{"formula": "diamond cubic silicon", "sg": "#227", "case": "As_Si-Zn_Si associate, charge 0, spin 1/2, about Cs symmetry, nucleus: Si with 4 Si at 2.36 to 2.37 Å, 3.83 Å from the atom with the most spin, mean of 2 alike", "xc": "HSE06 hybrid DFT", "remark": "the isotropic part lacks core polarization", "weakest principal silicon-29 hyperfine coupling [MHz]": -7.23, "intermediate-magnitude principal value of the ²⁹Si hyperfine tensor [MHz]": -7.82, "largest-magnitude principal component of A(²⁹Si) [MHz]": -21.3}